Simulation summary

Crystal, Space group, Functional, Remark, ΔH_mix relative to NaH (Fm-3m) and KH (Fm-3m) [meV atom⁻¹]
ordered K0.75Na0.25H, Pm-3m, r2SCAN meta-GGA, doubtful: the cell and its end members may not have kept one structure, 37.50
ordered K0.25Na0.75H, Pm-3m, PBE+D3(BJ), -, 56.02